Calculated properties

## NiIn2 (Fddd), (010) surface, 9.4 Å film
r²SCAN results
γ_surf: 0.8 J/m²